First-principles data

crystal	space group	system	functional	result
Mg6TiO8	Fm-3m	F on O's site, site 24e at 0.23 0 0	r²SCAN with HSE06 band edges	unpaired electrons (charge +1) 0.00; unpaired electrons (charge 0) 1
SrAl4O7 (strontium dialuminate)	C2/c	(1 1 0) surface, AlO termination above O, from the bulk band edges	r2SCAN	ionization potential 6.00 eV
sapphire (alumina)	-	Ga–O complex (Ga_Al–O_i)	HSE06	binding energy (positive if they attract) (Ga_Al(0) + O_i(+1) → Ga_Al–O_i(+1)) 0.15 eV; binding energy (positive if they attract) (Ga_Al(0) + O_i(0) → Ga_Al–O_i(0)) 0.03 eV; binding energy (positive if they attract) (Ga_Al(0) + O_i(-2) → Ga_Al–O_i(-2)) 0.22 eV
monoclinic HfO2	P21/c	Mg on Hf's site next to a vacancy of O	HSE06	transition level above valence band (0/-1) 4.45 eV; transition level below conduction band (0/-1) 1.24 eV; transition level above valence band (-1/-2) 4.98 eV; transition level below conduction band (-1/-2) 0.71 eV